Ca2Ag(PO4)2 (space group P-1, No. 2) was studied in r2SCAN, where its bulk elastic modulus equals 73 GPa.

Within r²SCAN+rVV10, Tl4SnS3 (space group P21/c, No. 14) is found to have a G-modulus of 7 GPa and a modulus of elasticity of 18 GPa.

Within r2SCAN, Ga2Ge (space group Cmcm) is found to have a formation enthalpy of 0.06 eV per atom.

Within r²SCAN+rVV10, the (0001) surface of LiTi2Te4 (space group R-3m) is found to have a surface formation energy of 0.43 J/m2.